Calculated properties

## HfSnSi₂O₈ in I-4m2, #119, (001) biaxial strain, ε∥ = -1.5%, ε⊥ = 0
PBEsol results
theoretical bandgap: 3.20 eV